* LuIr4B4 (P42/n): a learned potential, Reuss's bound at 300 K, on a structure that the potential relaxed and DFT didn't bulk modulus in the Reuss approximation at 300 K computed with a machine-learned force field 269.4 GPa